First-principles data

| Compound | System | Method | Result |
|---|---|---|---|
| second TS in the Hf-O bond-breaking reaction of the HfO2 model cluster Hf(OH)3-OHf(OH)3 with HF2⁻(aq) | 3 further explicit waters, etchant at 1 mol/L, a path on which the metal first binds the new group; at this point: 2 H transfers | ωB97M-V/SMD//B3LYP-D4 | Hf-O WBO (bond to leaving group) 0.65; IAO net charge q(Hf) of the central atom 1.74 e; leaving-oxygen IAO charge -0.88 e |
| fourth transition state in the aqueous cleavage of the Hf-O bond of Hf(OH)2F-OHf(OH)3 (a cluster model of HfO2) by H2O2 (keeping its O-O bond) | 3 further explicit waters, etchant at 1 mol/L, a path on which the metal first binds the new group; at this point: Hf-O forms and H transfer | ωB97M-V/SMD//B3LYP-D4 | Hf-O WBO (bond to leaving group) 0.27; IAO net charge q(Hf) of the central atom 1.81 e; leaving-oxygen IAO charge -0.68 e; Hf-O Wiberg bond order (forming bond) 0.41 |
| first transition state of Hf-O bond breaking in the wet etching of HfO2 by aqueous HF2⁻ (cluster model Hf(OH)3-OHf(OH)3) | 3 further explicit waters, etchant at 1 mol/L, a path on which the metal first binds the new group; at this point: Hf-F forms | ωB97M-V/SMD//B3LYP-D4 | Hf-O WBO (bond to leaving group) 0.93; IAO net charge q(Hf) of the central atom 1.83 e; leaving-oxygen IAO charge -0.85 e; Hf-F Wiberg bond order (forming bond) 0.07 |
| the second intermediate in the aqueous cleavage of the Hf-O bond of HfF3-OSi(OH)3 (a cluster model of a silicate of Hf) by HF | 3 further explicit waters, etchant at 1 mol/L, a path on which the metal first binds the new group; at this point: with the bond whole and a new group other than water on the metal | ωB97M-V/SMD//B3LYP-D4 | Hf-O WBO (bond to leaving group) 0.66; IAO net charge q(Hf) of the central atom 1.86 e; leaving-oxygen IAO charge -0.99 e |
| first transition state in the aqueous cleavage of the Hf-O bond of Hf(OH)3-OZr(OH)3 (a cluster model of doped or mixed HfO2) by HF2⁻ | 3 further explicit waters, etchant at 1 mol/L, a path on which the metal first binds the new group; at this point: Hf-F forms | ωB97M-V/SMD//B3LYP-D4 | Hf-O WBO (bond to leaving group) 0.89; IAO net charge q(Hf) of the central atom 1.74 e; leaving-oxygen IAO charge -0.83 e; Hf-F Wiberg bond order (forming bond) 0.08 |
| the second intermediate in the aqueous cleavage of the Hf-O bond of Hf(OH)3-OHf(OH)3 (a cluster model of HfO2) by HF2⁻ | 1 further explicit water, etchant at 1 mol/L, a path on which the metal first binds the new group; at this point: with the bond whole and a new group other than water on the metal | ωB97M-V/SMD//B3LYP-D4 | Hf-O WBO (bond to leaving group) 0.74; IAO net charge q(Hf) of the central atom 1.73 e; leaving-oxygen IAO charge -0.89 e |
| fourth intermediate in the aqueous cleavage of the Hf-O bond of Hf(OH)3-OHf(OH)3 (a cluster model of HfO2) by H2O2 (keeping its O-O bond) | 3 further explicit waters, etchant at 1 mol/L, a path on which the metal first binds the new group; at this point: with the bond whole and a new group other than water on the metal | ωB97M-V/SMD//B3LYP-D4 | Hf-O WBO (bond to leaving group) 0.20; IAO net charge q(Hf) of the central atom 1.69 e; leaving-oxygen IAO charge -0.68 e |
| the second transition state in the aqueous cleavage of the Hf-O bond of HfF3-OSi(OH)3 (a cluster model of a silicate of Hf) by H3PO4 | 3 further explicit waters, etchant at 1 mol/L, a path on which the metal first binds the new group; at this point: H transfer | ωB97M-V/SMD//B3LYP-D4 | Hf-O WBO (bond to leaving group) 0.70; IAO net charge q(Hf) of the central atom 1.86 e; leaving-oxygen IAO charge -0.97 e |
| the first intermediate in the aqueous cleavage of the Hf-O bond of HfF3-OSi(OH)3 (a cluster model of a silicate of Hf) by H2O2 (keeping its O-O bond) | 3 further explicit waters, etchant at 1 mol/L, a path on which the metal first binds the new group; at this point: with the bond whole and a new group other than water on the metal | ωB97M-V/SMD//B3LYP-D4 | Hf-O WBO (bond to leaving group) 0.74; IAO net charge q(Hf) of the central atom 1.86 e; leaving-oxygen IAO charge -0.96 e |
| first transition state in the aqueous cleavage of the Hf-O bond of HfF3-OSi(OH)3 (a cluster model of a silicate of Hf) by F⁻ | 3 further explicit waters, etchant at 1 mol/L, a path on which the metal first binds the new group; at this point: Hf-F forms | ωB97M-V/SMD//B3LYP-D4 | Hf-O WBO (bond to leaving group) 0.70; IAO net charge q(Hf) of the central atom 1.84 e; leaving-oxygen IAO charge -0.99 e; Hf-F Wiberg bond order (forming bond) 0.11 |
| the transition state in the aqueous cleavage of the Hf-O bond of HfF3-OSi(OH)3 (a cluster model of a silicate of Hf) by acid hydrolysis with H3O⁺ | 3 further explicit waters, etchant at 1 mol/L, hydrolysis; at this point: Hf-O breaks | ωB97M-V/SMD//B3LYP-D4 | Hf-O WBO (bond to leaving group) 0.12; IAO net charge q(Hf) of the central atom 1.93 e; leaving-oxygen IAO charge -0.89 e |
| the third intermediate in the aqueous cleavage of the Hf-O bond of Hf(OH)3-OZr(OH)3 (a cluster model of doped or mixed HfO2) by H2O2 (keeping its O-O bond) | 3 further explicit waters, etchant at 1 mol/L, a path on which the metal first binds the new group; at this point: with the bond whole and a new group other than water on the metal | ωB97M-V/SMD//B3LYP-D4 | Hf-O WBO (bond to leaving group) 0.47; IAO net charge q(Hf) of the central atom 1.68 e; leaving-oxygen IAO charge -0.83 e |